Computed values

Calculations on CdAl2SnO6 [P-3m1] with HSE03 yield a computed energy gap between occupied and unoccupied states of 0.081 eV.

With optB88-vdW, we obtain for a Te substitutional on As (TeAs) (3-fold site) in monoclinic arsenic triselenide [C2/m] (with 25% tellurium) a computed energy gap between occupied and unoccupied states of 0.000 eV.

With TM, we obtain for a Mo substitutional on Hg (MoHg) in stannite Cu<sub>2</sub>HgGeS<sub>4</sub> [I-42m] (sublattice concentration 1/4) (remark: doubtful: the moment doesn't fit the electron count, so bands are partly filled on this k-mesh) a computed energy gap between occupied and unoccupied states of 0.000 eV.

With DFT (r2SCAN), we obtain for Fe substituting for In (next to 2 N and 2 P) in In3NP2 [I-4m2] (1 in 15) a computed energy gap between occupied and unoccupied states of 0.000 eV.

Calculations on a Mo substitutional on In (MoIn) in tetragonal indium germanate [I4<sub>1</sub>/amd] (sublattice concentration 1/8) with DSH yield a computed energy gap between occupied and unoccupied states of 2.411 eV, a net μ<sub>spin</sub> per cell of 3 μ_B and a maximum local spin moment of 2.643 μ_B.

Calculations on a neutral Cu interstitial defect (Cu<sub>i</sub>) in triclinic ZrBr<sub>2</sub>I<sub>2</sub> [P-1] (30-atom supercell) with PBE0 yield a computed energy gap between occupied and unoccupied states of 1.763 eV, a net μ<sub>spin</sub> per cell of 1 μ_B and a maximum local spin moment of 0.328 μ_B.

With DFT (r2SCAN), we obtain for a Cd substitutional on Cu (CdCu) (site 1 of 2) in kesterite CZTSe [I-4] (with 25% cadmium) a computed energy gap between occupied and unoccupied states of 0.000 eV.

With RS-DDH, we obtain for a neutral Al-on-As antisite defect (AlAs) (site 4 of 5) in monoclinic Ga<sub>2</sub>Al<sub>2</sub>BAs<sub>5</sub> [Cm] (30-atom supercell) (remark: doubtful: the step to a band edge, which was taken from another method's bands, may not hold here) a computed energy gap between occupied and unoccupied states of 0.000 eV.

With hybrid DFT (HSE06), we obtain for a neutral vacancy on the Ti sublattice (VTi) in tetragonal Li<sub>2</sub>BaTiO<sub>4</sub> [I-42m] (32-atom supercell) a computed energy gap between occupied and unoccupied states of 2.558 eV, a net μ<sub>spin</sub> per cell of 4 μ_B and a maximum local spin moment of 0.760 μ_B.

Calculations on a neutral Ga-on-Sb antisite (site 2 of 2) in Ga3Al3As4Sb2 [Pmm2] (24-atom cell) with r2SCAN+rVV10 yield a computed energy gap between occupied and unoccupied states of 0.000 eV.

Calculations on a neutral vacancy on the O sublattice (VO) (2-fold site) in a sheet of copper sulfate (24-atom supercell) with hybrid DFT (HSE06) yield a computed energy gap between occupied and unoccupied states of 2.721 eV, a net μ<sub>spin</sub> per cell of 4 μ_B and a maximum local spin moment of 0.754 μ_B.

With hybrid DFT (HSE06), we obtain for a neutral vacancy on the O sublattice (VO) in monoclinic Cs<sub>2</sub>OsO<sub>2</sub>F<sub>4</sub> [C2/m] (36-atom supercell) a computed energy gap between occupied and unoccupied states of 1.479 eV, a net μ<sub>spin</sub> per cell of 2 μ_B and a maximum local spin moment of 1.334 μ_B.